Calculated properties

Crystal; Symmetry; Functional; Result
La3AcZr4O14; R-3m, no. 166; DFT-r2SCAN; "La 5d electron count per atom (filled states) 1.1; band center ε_5d − E_VBM of occupied La states -2.24 eV; La 4f electron count per atom (filled states) 0.2; band center ε_4f − E_VBM of occupied La states -1.24 eV; Ac 6d electron count per atom (filled states) 1.0; band center ε_6d − E_VBM of occupied Ac states -2.27 eV"
KAlPH; P6_3mc, no. 186; DFT-HSE06; "calculated smallest direct gap 3.68 eV; calculated E_g (with SOC) 3.09 eV"
RbAgPuSeS2; P2_1/m, no. 11; r2SCAN+rVV10; cell volume per atom 27.3 Å³/atom
Y9Mg5Rh4; P4/mmm; DFT-r2SCAN; "shortest Y–Rh bond length 2.81 Å; Mg–Mg nearest-neighbor distance 3.15 Å; shortest Y–Mg bond length 3.28 Å"